Computed values

Q: What does RPBE give for a (101)-oriented surface of NiPt3Zn4 in I4/mmm, tetragonal (remark: on the NiPtZn2 side of (101), next to Ni)?
A: The DFT-RPBE H2 dissociation barrier relative to the adsorbed molecule is 0.09 eV and the DFT-RPBE transition state energy for dissociative chemisorption of H2 is -0.06 eV.